First-principles data

| Crystal | Space group | System | Method | Result |
|---|---|---|---|---|
| Si<sub>3</sub>As<sub>4</sub>O<sub>12</sub> | R3, No. 146 | - | r2SCAN | calculated density 3.06 g/cm³; energy relative to competing phases 63 meV/atom; E<sub>coh</sub> per atom 5.17 eV per atom |
| LiCu<sub>2</sub>IO<sub>6</sub> | C2/m, No. 12 | - | r2SCAN | calculated density 4.59 g/cm³; E<sub>coh</sub> per atom 3.49 eV per atom |
| Co6H | C2/m | - | r2SCAN | calculated density 8.72 g/cm³; E<sub>coh</sub> per atom 4.33 eV per atom; DOS(E<sub>F</sub>) 0.615 per eV per atom |
| NiAlO<sub>2</sub> | P6<sub>3</sub>/mmc, No. 194 | no spin | r2SCAN | calculated density 5.12 g/cm³; E<sub>coh</sub> per atom 5.71 eV per atom; DOS(E<sub>F</sub>) 0.19 per eV per atom |